Computed values

When Zr substituting for Ta in TaW4Mo (P21/m) (1 in 4) is calculated with r2SCAN-L (remark: doubtful: it includes the strain energy of another functional's geometry), the substitution energy is 0.60 eV. When S substituting for Br (site 1 of 2) in Ag2SnGeBr6 (R3) (1 in 18) is calculated with DFT (PBEsol), the substitution energy is 1.15 eV. We ran PET-MAD-S 1.6 (machine-learned potential) on a Mo-for-vanadium substitution in cubic SiV6W (No. 200) (substituted fraction x = 1/24) and found that its substitution energy is -0.16 eV. When a Hg-for-Al substitution in monoclinic AlAs2Ga5Sb4 (No. 6) (substituted fraction x = 1/4) is calculated with hybrid DFT (HSE06) (remark: doubtful), the substitution energy is 1.41 eV. We ran SevenNet-0 (machine-learned potential) on a Nb-for-Cr substitution in trigonal C3CrTa2 (No. 164) (substituted fraction x = 1/8) and found that its substitution energy is -0.99 eV. We ran vdW-DF-C09 on an Au-for-Si substitution in cubic C2N4Si (No. 224) (substituted fraction x = 1/8) (remark: doubtful: it includes the strain energy of another functional's geometry) and found that its substitution energy is 10.01 eV. We ran DFT (r2SCAN) on a Be-for-Ag substitution in tetragonal silver indium selenide (substituted fraction x = 1/8) and found that its substitution energy is 0.13 eV. We ran hybrid DFT (HSE06) on a Co-for-Al substitution (site 3 of 3) in tetragonal Al3GaN6Sc2 (No. 99) (substituted fraction x = 1/12) and found that its substitution energy is 3.01 eV. When a Si-for-P substitution in tetragonal copper thiophosphate (No. 121) (substituted fraction x = 1/4) is calculated with DFT (r2SCAN), the substitution energy is -1.31 eV. We ran PET-MAD-S 1.6 (machine-learned potential) on a Pd-for-Rh substitution (next to 8 In and 6 Rh) in tetragonal AuIn4Rh5 (No. 123) (substituted fraction x = 1/20) and found that its substitution energy is -0.17 eV. When a Br-for-Te substitution in trigonal Hf3S3Se2Te (No. 156) (substituted fraction x = 1/4) is calculated with HSE06+D3(BJ), the substitution energy is -0.78 eV. When a Ta-for-Hf substitution in rhombohedral ordered HfAs0.5P0.5 (No. 166) (substituted fraction x = 1/32) is calculated with hybrid DFT (HSE06), the substitution energy is 1.55 eV. When an Al-for-Mg substitution in cubic Mg6O8Si (No. 225) (substituted fraction x = 1/12) is calculated with PBEsol+D3 (remark: doubtful: it includes the strain energy of another functional's geometry), the substitution energy is 2.82 eV. When a Te-for-Se substitution (site 3 of 7) in monoclinic SSe7Sn3Ti (No. 6) (substituted fraction x = 1/14) is calculated with DFT-LDA (remark: doubtful: it includes the strain energy of another functional's geometry), the substitution energy is 0.54 eV. We ran r2SCAN+SOC on a Mg-for-Hf substitution in trigonal hafnium diboride (No. 164) (substituted fraction x = 1/18) (remark: doubtful: it includes the strain energy of another functional's geometry) and found that its substitution energy is 2.77 eV. When Bi substituting for Ge in GeSi6C (Amm2) (1 in 4) is calculated with SCAN+rVV10 (remark: doubtful: it includes the strain energy of another functional's geometry), the substitution energy is 1.90 eV.